We ran PBEsol on N at an interstitial site in MnP-type NiSi (Pnma) (in the lowest form on its migration path) (remark: a rival form or path lies close; not checked against measurements) and found that its lowest principal value of the elastic dipole (positive if it expands the crystal) is 7.7 eV, its middle principal value of the elastic dipole (positive if it expands the crystal) is 8.7 eV and its highest principal value of the elastic dipole (positive if it expands the crystal) is 15.0 eV.
We ran HSEsol on La on Hf's site in HfSiO4 (I41/amd) (in its lowest form at each charge) (remark: the supercell may bias an open shell's anisotropy; not checked against measurements) and found that its lowest principal value of the elastic dipole (positive if it expands the crystal) (charge +1, Fermi level at the valence band top) is 25.3 eV, its middle principal value of the elastic dipole (positive if it expands the crystal) (charge +1, Fermi level at the valence band top) is 25.9 eV and its highest principal value of the elastic dipole (positive if it expands the crystal) (charge +1, Fermi level at the valence band top) is 36.7 eV.